First-principles data

According to rev-vdW-DF2, Pt(MeCp)Me3 adsorbed on bare Ir(111) (coverage 0.98 per nm², intact) has a minimum C-Ir distance between adsorbate C and surface Ir of 2.15 Å.